First-principles data

DFT-r2SCAN run on alpha-quartz SiO₂, nearest-neighbor C_Si–Hf_Si pair, charge 0, C1 symmetry, local vibrational mode: the 3rd highest of 5, in a phonon gap (remark: the structure may be metastable in r2SCAN) finished: tilt of the defect C atom's oscillation direction away from the c-axis = 72 °